Calculated properties

Crystal & Space group & Theory & Electron effective mass [electron masses] \\
\hline
RbCaCuF6 & Imma & r2SCAN & 4.90 \\